Q: What does r2SCAN+rVV10 give for ZnBaTlBr5 [C2/c]?
A: The mean Bader atomic volume of thallium is 35.4 Å³, the mean Bader atomic volume of barium is 28.6 Å³, the mean Bader atomic volume of zinc is 13.9 Å³ and the mean Bader atomic volume of bromine is 43.0 Å³.

Q: What does DFT (r2SCAN) give for GaFeNd3S7 [P6_3]?
A: The spacing between the uppermost valence band and the next one of like spin is 0.81 eV.

Task: estimate the r2SCAN+rVV10 shifted to the HSE06 gap result for PaNa3Ge2Se6 [C2/m].
Answer: refractive index along c* at a wavelength of 589 nm 2.74, real part of the refractive index for E ∥ a at 589 nm 3.36 and n (E ∥ b, λ = 589 nm) 3.36

Q: What does r2SCAN+rVV10 give for MgCa3Br2Cl6 [C2/m]?
A: The enthalpy of formation is -2.50 eV/atom.